First-principles data

Pb7Se6Te in C2/m
functional: r2SCAN
remark: doubtful
hole mass (harmonic mean over directions): 0.123 m_e